Compound	Space group	Case	Theory	Remark	Result
BH2 adsorbed on Ru(0001) precovered with 1.3 hfac per nm²	-	1.59 nm² cell, hfac: hexafluoroacetylacetonate	rev-vdW-DF2	this method missed its lab check on clean surfaces; the clean surface's cell may differ in width	coverage-induced change in adsorption energy from the clean surface (positive if weaker) -0.05 eV
CH3OH(ads) → CH3O(ads) + H(ads) on Rh(211) with 1.7 nm⁻² of preadsorbed hexafluoroacetylacetonate	-	1.78 nm² cell, hfac: hexafluoroacetylacetonate	harmonic transition-state theory on optB88-vdW//rev-vdW-DF2	the same calculation in rev-vdW-DF2 missed its lab check on clean surfaces' barriers; the layer has a lower arrangement that the search missed; the search may have missed a lower arrangement of the layer; any barrier to entering the layer is left out	log10(sr) at 300 °C, with sr the reactive sticking coefficient without blocking by the layer -0.5
amorphous SiO2 with a surface OH concentration of 4.1 × 10¹⁴ cm⁻²	-	etch step (*O)2SiF2 + HCl(g) + H2O(g) → (*O)SiClF2 + *OH + H2O(g) (HCl breaking the Si-O back bond, with H2O as the proton's relay; once the site has reacted with 1 HF), initial Si site coordination: 2 F at 1.57/1.58 Å + 2 O at 1.59/1.61 Å, A_cell = 1.45 nm²	r2SCAN+rVV10	not checked against measurements; a proton is already shared or passed in the adsorbed state; one patch of a glass that a learned potential made; one site of one small amorphous model; the surface is metastable, as it has a lower form	initial-state coadsorption energy E_coads for both molecules (negative values indicate binding) -1.24 eV
monoclinic HfO2	P21/c	Lu on Hf's site next to interstitial Cu, in its lowest form at each charge	r²SCAN	not checked against measurements	relaxation volume (charge state +2, electron reservoir at the VBM) 11.8 Å³; relaxation volume ΔV_rel of the +2 charge state, Fermi energy at the conduction band edge 13.5 Å³; strain derivative of the defect formation energy, dE_f/dε, for biaxial tension in the (001) plane, q = +2, EF at the VBM -225 meV/%; strain sensitivity of the charged-state formation energy at the VBM, q = +2, uniaxial tensile stress along [100], signed per unit tensile strain -96 meV/%
a single Co adatom on bare InP(110)	-	including any reaction with the surface	r2SCAN+rVV10	this method missed its lab check; an atom lies within the surface; it reacts with the surface, and a lower structure may well be missing	adsorption energy relative to the isolated gas-phase atom (positive = exothermic) 3.54 eV
hydroxylated α-Al2O3(0001) surface with 15.3 bridging OH groups per nm²	-	O atom (bonded to C and Al; accepting an H bond from O; one of 3 alike) of intact adsorbed Al(OMe)3, adsorbed at a surface density of 0.73 × 10¹⁴ per cm²	r2SCAN on r2SCAN+rVV10 geometries	-	Bader atomic charge q(O) in the electronic ground state -1.38 e; Bader charge on core-ionised O, counting the hole's positive charge -0.77 e; adsorbate Bader electron gain in the core-hole state (overstates charge transfer) 0.10; range of initial-state O 1s core-level shifts among like atoms (max − min) 0.39 eV
Ge(100)-(2×1):H with one H per dimer atom	-	etch step (*Ge)2(*GeH)Ge• + FNO(g) → (*Ge)2(*GeH)GeF + NO(g) (the dangling bond taking F from FNO), periodic slab with a lateral area of 1.28 nm²	RPBE//r2SCAN+rVV10	not checked against measurements	ΔE_rxn with reactants and products at infinite separation -1.59 eV; reaction energy from separated reactants to adsorbed products -1.46 eV; E_des of the gaseous product -0.13 eV
TaO(OH)3(H2O)2 + C6H9NO6 = Ta(C6H6NO6)(OH)2(H2O) + 3 H2O (aqueous)	-	ligand, in any protonation state: nitrilotriacetate	ωB97M-V/C-PCM//B3LYP-D4 with no outer waters	not checked against measurements, and ωB97M-V/SMD's mean absolute error on binding constants is 9.3 log units	log Keq at 25 °C 20.7
indium zinc oxide (amorphous, 1 In per 5 Zn)	-	O atom (bonded to 1 In and 3 Zn at 1.93 to 2.15 Å), non-defective cell, melt-quench realization 5	LAK on r2SCAN geometries	such values missed their lab check; a learned potential made the glass	¹⁷O quadrupolar coupling constant C_Q -2.33 MHz
Si (silicon)	-	tellurium–oxygen complex (Te(Si)–O(i)), total magnetic moment 0 μB for q = +2 and 1 μB for q = +1	HSE	-	(2+/+) CTL above the VBM 0.77 eV; (2+/+) CTL below the CBM 0.37 eV
ferroelectric orthorhombic (Pca2_1) Hf0.5Zr0.5O2(111) sandwiched between short-circuited Pt(111) electrodes	-	6 cation planes thick, ordered alloy, fcc Pt strained to fit the film, abrupt single-domain model, polarization counted from cubic fluorite, with Si in place of all the outermost cations at its top interface, at the top electrode	PBEsol with a finer k-mesh on r2SCAN+rVV10 geometries	the same calculation in r2SCAN+rVV10 missed its lab check; an electrode reconstructed; rough, as the potential in the film isn't linear; includes any change in the interface's bonding	Φn(P away from electrode) − Φn(P toward electrode) 1.62 eV
transition state for the gas-phase protolysis reaction MoO2Cl2 + HBr → MoO2BrCl + HCl	-	on the singlet potential energy surface	ωB97X-D3(BJ)	-	distance between the H and Cl atoms of the bond being made 1.62 Å; forming-bond H-Cl Mayer BO 0.37
beta-Si3N4	P63/m	O on N's site next to a vacancy of N, on the N site with 3 Si neighbours at a mean 1.73 Å and the N site with 3 Si neighbours at a mean 1.74 Å, net spin 0 μB at charge 0 and 1 μB at charge -1, in a metastable form at charge 0	r2SCAN + one-dimensional multiphonon theory with HSE06 coupling	other routes probably dominate; such values missed their lab check badly, and real capture can be far faster	hole capture cross-section σp at 300 K via direct multiphonon emission, defect charge q = -1 before capture 7e-20 cm²
ZnO (zinc oxide)	-	bismuth at the zinc position, charge +2, spin 1/2, about C3v symmetry, nucleus: O with 4 Zn at 1.92 to 1.98 Å, 3.15 Å from the atom with the most spin, mean of 6 alike	PBEsol on HSE06 geometries	another electronic state than HSE06's; not a gapped ground state in this method	isotropic ¹⁷O hyperfine constant A_iso -2.84 MHz; ¹⁷O dipolar hyperfine coupling T (A∥ = a_iso + 2T) -0.53 MHz; eQV_zz/h at the ¹⁷O nucleus -0.37 MHz; Voronoi spin population of the atom 0.008 electrons
gas-phase abstraction Rh(MeCp)(chd) + H → Rh(cyclo[CH2CHCHCHCHCH])(MeCp) + H2	-	chd: 1,3-cyclohexadiene	ωB97X-D3(BJ)	-	Hirshfeld charge of Rh in the first product 0.30 e; newly formed H–H bond length in the second product 0.76 Å; Mayer bond order (MBO) of the H–H bond formed in the second product 1.00
Cu(acac)2 adsorbed on Al-terminated θ-CuAl2(001) precovered with 2.7 C2H5 per nm²	-	1.83 nm² cell, acac: acetylacetonate	r2SCAN+rVV10//rev-vdW-DF2	the same calculation in rev-vdW-DF2 missed its lab check on clean surfaces; the surface itself rearranges; it may split as it lands	coverage-induced change in adsorption energy from the clean surface (positive if weaker) 0.00 eV
AlN (aluminum nitride)	P63mc	O interstitial at the c-type screw TD, Burgers vector b = [0001], ξ ∥ [0001], most stable core structure found, defect spacing of 10.0 Å along the dislocation line	r²SCAN	this method missed its lab check in Si	Eb to the dislocation (q = 0, Eb > 0 attractive) 6.24 eV; Eb to the dislocation (q = +2, Eb > 0 attractive) 6.62 eV; Eb to the dislocation (q = +1, Eb > 0 attractive) 6.71 eV; Eb to the dislocation (q = -1, Eb > 0 attractive) 6.36 eV; Eb to the dislocation (q = -2, Eb > 0 attractive) 5.86 eV
indium zinc oxide (amorphous, 1 In per 2 Zn)	-	O atom (bonded to 2 In and 2 Zn; 2.71 Å from the defect) at an O vacancy holding one H (charge -1; as H on metal; the missing O was bonded to 5 Zn; nearest metals Zn at 1.8 Å, Zn at 1.9 Å, Zn at 2.1 Å, Zn at 2.2 Å and Zn at 2.3 Å)	LAK on r2SCAN geometries	such values missed their lab check; a learned potential made the glass; it may ionize in a larger cell; metals trap two of the electrons, and in HSE06 such forms are almost never as stable as charge +1	¹⁷O quadrupolar coupling constant C_Q 3.28 MHz
(100) face of bare copper	-	ordered monolayer of the alcohol C12H26O (R-OH → RO* + ½ H2, R = dodecyl), 2-molecule cell, 4.51 molecules/nm²	optB88-vdW on rev-vdW-DF2 geometries	not checked against measurements; noisy by about 0.05 eV	WF of the uncoated surface 4.85 eV
amorphous organosilica (SiCOH) with a quarter of its siloxane linkages replaced by Si-CH2-Si (represented by Si32C16O48H32)	-	reaction Si-C + CH3OH → Si-OCH3 + H-C of one molecule with one Si-C bond, one representative 1.88 Å Si–C bond, first shell of attacked Si: 2 O + 2 C, of leaving C: 2 H + 2 Si at 107°, 108° and 118° from the bond, values at the reaction saddle point	r2SCAN+rVV10	the glass is a bond-switching model	imaginary vibrational frequency with the remaining glass atoms frozen 1045 cm^-1; interatomic distance from the attacked Si center to the leaving-group C 2.18 Å; Si(attacked)–O(molecule) distance 1.86 Å; O–H distance (O from the molecule, H the transferred atom) 1.19 Å; distance between the leaving-group carbon and the transferring hydrogen 1.36 Å
Al3Hf	I4/mmm	freestanding 2.88-nm-thick (001)-oriented thin film, tI8 D0₂₂ lattice, 13 layers thick, both surfaces Al-terminated, at 300 K, conduction along [010]	PBEsol on rescaled r2SCAN geometries	not checked against measurements	ballistic Landauer conductance per unit width at μ − EF = -0.2 eV 16.0 G₀/nm; ballistic Landauer conductance per unit width at μ − EF = -0.1 eV 15.6 G₀/nm; ballistic Landauer conductance per unit width at μ − EF = +0.1 eV 15.7 G₀/nm; ballistic Landauer conductance per unit width at μ − EF = +0.2 eV 15.3 G₀/nm
C	Fd-3m	Sc on C's site, net spin 0 μB at charge +1 and 1 μB at charge 0	DD-r2SCAN	the spin is unsure; may be a broken-symmetry spin state; such barriers missed their lab check, and real ones can be far lower	Marcus barrier height for hole trapping at the defect with charge 0 1.40 eV
gaseous CCl	-	name: chloromethylidyne radical	binary-encounter-Bethe (BEB) theory on G0W0 levels//ωB97X-D3(BJ)	not checked against measurements	⟨σ_ion v⟩ for Maxwellian electrons at kT_e = 2 eV 1.3e-16 m³/s; ⟨σ_ion v⟩ for Maxwellian electrons at kT_e = 3 eV 1e-15 m³/s; ⟨σ_ion v⟩ for Maxwellian electrons at kT_e = 5 eV 6.6e-15 m³/s; ⟨σ_ion v⟩ for Maxwellian electrons at kT_e = 10 eV 3.5e-14 m³/s
h-boron nitride	P63/mmc	beryllium–beryllium complex (Be(B)–Be(B)), at the measured lattice, charge +1, spin 3/2, about C1 symmetry, nucleus: Be with 4 N at 1.62 to 1.95 Å, part of the defect, 1.62 Å from the atom with the most spin	PBEsol on HSE06 geometries	-	isotropic part of the beryllium-9 hyperfine coupling tensor 2.45 MHz; ⁹Be anisotropic hyperfine parameter b (A∥ = a + 2b) 0.25 MHz; quadrupole interaction constant eQV_zz/h for ⁹Be 0.86 MHz; Voronoi spin population of the atom 0.013 electrons
amorphous InGaZnO_x (In/Ga/Zn molar ratio 2/3/1)	-	In atom (bonded to 5 O; 3.47 Å from the defect) at an O vacancy (charge 0; the missing O was bonded to 1 In, 1 Ga and 1 Zn; nearest metals In at 1.8 Å, Ga at 2.0 Å, Zn at 2.2 Å, In at 3.3 Å and In at 3.5 Å)	r²SCAN	such values missed their lab check, which had only other elements; a learned potential made the glass; includes a lasting rearrangement of the glass	¹¹⁵In quadrupole coupling C_Q (eQV_zz/h) 191 MHz; EFG asymmetry parameter η 0.83
reaction Si3H8* → SiH3SiH2* + SiH3* on Si-terminated MnP-type RhSi(011) (axes b < a < c) precovered with 4.4 CH2CHCH2 per nm²	-	simulation cell of 1.58 nm² in the surface plane	optB88-vdW//rev-vdW-DF2	the same calculation in rev-vdW-DF2 missed its lab check on clean surfaces' barriers; no saddle, and the path may rise further	energy of the highest point on the proposed path relative to the adsorbed reactant 2.80 eV; maximum energy along the proposed reaction path, relative to the gas-phase reactant 2.19 eV
monoclinic gallium oxide	-	indium–vacancy complex (In(Ga)–Va(Ga)), charge -1, spin 1, on the Ga site with 4 O at a mean 1.84 Å and the Ga site with 6 O at a mean 2.00 Å, about Cs symmetry, nucleus: O with 2 Ga at 1.97 to 1.98 Å, 7.45 Å from the atom with the most spin	DD-PBE0 on HSE06 geometries	-	isotropic ¹⁷O hyperfine constant A_iso -24.7 MHz; ¹⁷O dipolar hyperfine coupling T (A∥ = a_iso + 2T) -67.9 MHz; eQV_zz/h at the ¹⁷O nucleus -14.7 MHz; Voronoi spin population of the atom 0.933 electrons
indium zinc oxide (amorphous, 2 In per 1 Zn)	-	In atom (bonded to 5 O; 3.45 Å from the defect) at an O vacancy (charge 0; the missing O was bonded to 3 In; nearest metals In at 1.7 Å, In at 2.1 Å, In at 3.4 Å, In at 3.6 Å and In at 3.8 Å)	LAK on r2SCAN geometries	such values missed their lab check, which had only other elements; a learned potential made the glass; it may ionize in a larger cell	¹¹⁵In quadrupole coupling C_Q (eQV_zz/h) 102 MHz
the aqueous cleavage of the Si-O bond of Si(OH)3-OSi(OH)2F (a cluster model of SiO2) by water	-	3 further explicit waters, in pure water, associative path	ωB97M-V/C-PCM//B3LYP-D4	this method missed its lab check	Gibbs free energy barrier at 25 °C (largest rise from the reactants or any preceding minimum) 86.8 kJ/mol; lg(k/s⁻¹) per bond from Eyring theory in pure H2O at 25 °C -2.4
reaction Al(EtCp)I* → Al(EtCp)* + I* on Al-terminated NiAl(100)	-	-	RPBE//rev-vdW-DF2	an adsorbate's ring lies on the surface, and has nearly left its metal; close to its periodic image, so may depend on the cell's size	forward barrier Ea,fwd, referenced to the adsorbed reactant 0.18 eV
the gas-phase ligand exchange SiF4 + SiCl(CH3)3 → SiClF3 + SiF(CH3)3	-	-	PBE0-D3(BJ)//ωB97X-D3(BJ)	not checked against measurements	reaction enthalpy ΔHr (298 K) 16.5 kJ/mol
gaseous HfCl(OEt)	-	name: chloro(ethoxo)hafnium	binary-encounter-Bethe (BEB) theory on G0W0 levels//ωB97X-D3(BJ)	not checked against measurements; the spin-orbit correction may lower a closed shell slightly too much	total cross section for ionization by electron impact at 8 eV 0.371 Å²; total cross section for ionization by electron impact at 10 eV 1.20 Å²; total cross section for ionization by electron impact at 12 eV 2.02 Å²; total cross section for ionization by electron impact at 15 eV 4.16 Å²; total cross section for ionization by electron impact at 20 eV 7.76 Å²; total cross section for ionization by electron impact at 30 eV 12.4 Å²